Bi1 Cu2 La1 O2 S2 (P4mm)
functional: MS-B86bl
formation energy: -1.26 eV per atom

Pd3 Pt1 Sr2 (R3̄m)
functional: MACE-MPA-0 (machine-learned potential)
lowest ω_opt(Γ) (< 0 if imaginary): 78.67 cm^-1

ordered CaSe₀.₂₅Te₀.₇₅ (Cmmm)
functional: DFT-HSE06
formation energy: -1.92 eV per atom

ordered Sc₀.₆₂₅Ga₀.₃₇₅N (Immm)
functional: PET-OMAD-S (machine-learned potential)
bulk modulus B_0: 207 GPa

Au1 Br3 Rb4 (Cmmm)
functional: MACE-MPA-0 (machine-learned potential)
lowest ω_opt(Γ) (< 0 if imaginary): 29.75 cm^-1

O1 Sc2 Zn1 (R3m)
functional: RPA@r²SCAN
remark: doubtful: it includes the strain energy of another functional's geometry
formation energy: -1.57 eV per atom

Cu1 N1 V2 Zr1 (P4/mmm)
functional: DFT-PBEsol
DOS near E_F (about ±0.2 eV): 0.680 states/eV per atom
shear modulus (VRH average): 83.23 GPa
E_VRH: 219.6 GPa
elastic stiffness constant C11: 370.2 GPa
elastic stiffness constant C12: 186.8 GPa
elastic stiffness constant C13: 74.05 GPa

ordered YAgTe₀.₅Se₁.₅ (Cm)
functional: PET-MAD-S 1.6 (machine-learned potential)
speed of sound (shear waves, polycrystal): 2.022 km s⁻¹
Debye temperature from elastic wave velocities: 227.4 K

Mo1 Si1 W2 (P4₂/mmc), keeping the V₂MoSi lattice
functional: DFT-r2SCAN
ρ_ph(300 K) in the ab plane: 9.155 μΩ·cm
phonon-limited electrical resistivity ρ_c at 300 K: 10.19 μΩ·cm
EPC constant λ: 0.378
electronic mean free path at T = 300 K: 10.09 nm

Ba2 In3 Mg1 (Cm), (001)-plane biaxial strain: -0.75%
functional: mBEEF
DOS near E_F (about ±0.2 eV): 0.485 states/eV per atom

PZO (Cm)
functional: SevenNet-0 (machine-learned potential)
formation energy: -2.46 eV per atom

Mo1 Pd2 (Immm)
functional: DFT-r2SCAN
formation energy: -0.09 eV per atom